First-principles data

| Crystal | Space group | Method | Result |
|---|---|---|---|
| potassium sodium cobalt oxide KNa₂CoO₄ | I4̄2m | r²SCAN+U | m$_{e}$* 26.00 mₑ |
| MgMn5O8 | I-4m2 | r²SCAN+U | m$_{h}$* (ab plane) 7.1 mₑ; hole effective mass along c 1.9 mₑ |
| WMnIr2 | I4/mmm | r2SCAN | avg. Bader charge (W) 1.02 e; avg. Bader charge (Mn) 0.76 e; avg. Bader charge (Ir) -0.89 e |
| CeSrS$_{2}$F | P4/nmm, #129 | r2SCAN | mean atomic volume 23.6 Å^3/atom |
| Mn$_{6}$Mo$_{2}$P$_{3}$ | Pmmn, #59 | r2SCAN | nearest-neighbour Mn–P distance 2.29 Å; nearest-neighbour Mo–P distance 2.49 Å |
| Ga$_{4}$Au$_{3}$PtCa$_{2}$ | P$\bar{4}$m2, #115 | r2SCAN | Drude plasma frequency 5.24 eV; rms Fermi velocity ⟨v_F²⟩^(1/2) 7.43 ×10⁵ m/s; resistivity–mean free path product (ρλ) 14.0 ×10⁻¹⁶ Ω m²; smallest principal plasma frequency 2.30 eV; ω$_{p}$,max 6.20 eV; best-axis ρλ 10.1 ×10⁻¹⁶ Ω m² |
| RhCoCa$_{3}$O$_{6}$ | C2/c, #15 | HSE06 | calculated energy gap 1.53 eV |
| Ga$_{3}$VNb$_{4}$ | I4/mcm, #140 | r2SCAN | 4d-projected local density of states at the Fermi level per eV per niobium atom 0.75; 3d-projected local density of states at the Fermi level per eV per vanadium atom 0.80; 4s-projected local density of states at the Fermi level per eV per gallium atom 0.012; 4p-projected local density of states at the Fermi level per eV per gallium atom 0.12 |
| Hg2SICl | C2/m | r²SCAN+rVV10 | mean atomic volume 29.8 Å^3/atom |
| ThRa$_{3}$S$_{7}$ | Imm2, #44 | r²SCAN+rVV10 shifted to the HSE06 gap | direct absorption edge (α = 1 μm⁻¹) 3.27 eV; calculated excess of the optical onset over the energy gap 0.35 eV; direct absorption edge (α = 10 μm⁻¹) 4.30 eV; α$_{direct}$ at λ = 589 nm 0.00 per μm; ideal solar cell efficiency η (thickness L = 0.5 μm, direct absorption) 1.9 % |
| GaAg$_{6}$MgBa$_{2}$ | R$\bar{3}$m, #166 | r2SCAN | ΔH$_{f}$ -0.18 eV/atom |
| GaRh$_{2}$La$_{2}$ | Cmce, #64 | r2SCAN | single-crystal elastic constant C11 142 GPa; single-crystal elastic constant C12 58.8 GPa; single-crystal elastic constant C13 68.7 GPa; single-crystal elastic constant C22 94.3 GPa; single-crystal elastic constant C23 104 GPa; single-crystal elastic constant C33 127 GPa |